Calculated properties

Within r2SCAN+rVV10, the reaction CBr4(g) → CBr3* + Br* (dissociative adsorption; CBr3 goes to the As atom and Br to the Ga atom) at two bonded surface atoms (bare Ga and bare As) on adsorbate-free GaAs(110) (1.35 nm² cell) is found to have a bond distance of the new C-As bond in the product state of 2.02 Å and a bond distance of the new Br-Ga bond in the product state of 2.33 Å.